First-principles data

HSEsol run on SeS₂ [C2], P1 chemical order, 33% hetero-pairs (remark: doubtful: it includes the strain energy of another functional's geometry) finished: energy relative to the C2 order with 67% unlike pairs = -12.05 meV/atom